Simulation summary

- monoclinic Ga$_6$PAs$_2$Sb$_3$ in Cm, #8, neutral Ga vacancy (next to 2 As and 2 Sb), 36-site supercell: HSE calculated largest spacing between adjacent energy levels near the Fermi level 0.277 eV, calculated energy gap between occupied and unoccupied states 0.000 eV
- Zn3Se2Te in P63mc, (10-10) surface, 3.5 Å film: GGA-PBEsol ionization energy 5.33 eV
- LaZnAl2Si in I4mm, Hf substituting for La, 1 in 9: HSE substitution energy E$_{sub}$ 2.76 eV
- hexagonal Ta$_2$Ni$_3$Zn in P6$_3$/mmc, #194, (10-10)-oriented surface, slab thickness = 8.4 Å: HSE density of states N(E) averaged over approximately E$_F$ ± 0.2 eV 0.617 states/eV per atom
- tetragonal Sr$_4$AgPtPd$_6$Al$_8$ in I-42m, #121: GGA-PBEsol mean atomic volume 19.8 Å3/atom
- tetragonal Cr$_3$Ru in P4/mmm, #123: r²SCAN (remark: doubtful) ΔE$_f$ 0.12 eV atom⁻¹
- orthorhombic Sc$_4$In$_3$N$_7$ in Imm2, #44, Pb substitutional on In (site 3 of 3), substitution level 1/6: r²SCAN unit-cell parameter a 3.256 Å, lattice parameter b 4.613 Å, cell length c 22.71 Å, mean distance between the dopant and its 6 nearest neighbours 2.403 Å, ΔV$_{atom}$/V$_{atom}$ 2.122 %
- NiSb2 in Pa-3: DFT-LDA density of states N(E) averaged over approximately E$_F$ ± 0.4 eV 0.392 states/eV per atom
- hexagonal Hf$_4$SnC$_2$Bi in P-6m2, #187, Al substitutional on Sn, substitution level 1/4: r²SCAN unit-cell parameter a 3.371 Å, cell length c 14.31 Å, mean distance between the dopant and its 12 nearest neighbours 3.204 Å, ΔV$_{atom}$/V$_{atom}$ -0.672 %
- CaZrMn4Si4 in P4/mmm, Pb substituting for Si (site 2 of 2), 1 in 16: DFT-LDA (remark: doubtful: the average over energy may be far from the value at the Fermi level itself, and can even change the other way) spin polarization near the Fermi level -8.83 %
- orthorhombic Nb$_5$Ge in Cmmm, #65, (010)-oriented surface, slab thickness = 6.8 Å: r2SCAN+SOC density of states N(E) averaged over approximately E$_F$ ± 0.2 eV 1.126 states/eV per atom
- MgZnBiSbN4 in Pc: mBJ reciprocal of the direction-averaged inverse hole effective mass 0.734 m_0
- Al7P3As4 in R3m, Si substituting for Al (site 2 of 7), 1 in 21: r²SCAN substitution energy E$_{sub}$ 2.30 eV
- orthorhombic SnSi$_3$CGe$_3$ in Amm2, #38, (010)-oriented surface, slab thickness = 12.3 Å: HSE calculated energy gap 0.00 eV
- TlAu3O6 in C2/m, Pb substituting for Au (site 2 of 2), 1 in 9: HSE calculated largest spacing between adjacent energy levels near the Fermi level 0.863 eV, calculated energy gap between occupied and unoccupied states 0.863 eV, total spin magnetic moment of the cell 1 μB, largest on-site spin moment 0.216 μB
- cubic RbKHgTe in F-43m, #216, Sr substitutional on K, substitution level 1/8: r2SCAN+D3(BJ) (remark: doubtful) total spin magnetic moment of the cell 0.000 μB, largest on-site spin moment 0.000 μB
- cubic Sc$_6$Sn$_2$N in Fm-3m, #225: r²SCAN unit-cell parameter a 8.973 Å
- AuI in C2/m, sheet, 1 layer: rVV10 (remark: doubtful) electron band mass 1.26 m_0
- rhombohedral Nb$_2$AuC in R3m, #160, (11-20)-oriented surface, slab thickness = 9.4 Å: optPBE-vdW work function φ 3.73 eV
- orthorhombic Ta$_5$W$_6$Mo in Immm, #71, (001)-oriented surface, slab thickness = 20.3 Å: HSEsol (remark: doubtful: it includes the strain energy of another functional's geometry) specific surface energy 3.47 J m-2
- AuCu4 in I4/m, (110) surface, 4.1 Å film: EAM (force field) specific surface energy 1.68 J m-2; vs observed: Cu0.8Au0.2 (alloy): mean surface energy 1.16 J/m² (1123 K)
- rhombohedral Hf$_6$CN$_5$ in R-3, #148, neutral C vacancy, 48-site supercell: HISS density of states N(E) averaged over approximately E$_F$ ± 0.4 eV 0.198 states/eV per atom
- VPd5Au2 in I4/mmm: HSE calculated energy gap 0.00 eV
- monoclinic MnSb$_4$Se$_7$ in C2/m, #12, neutral Sb vacancy (6-fold site), 36-site supercell: r²SCAN (remark: not the ground state; doubtful: the moment doesn't fit the electron count, so bands are partly filled on this k-mesh) total spin magnetic moment of the cell 12.5 μB, largest on-site spin moment 4.206 μB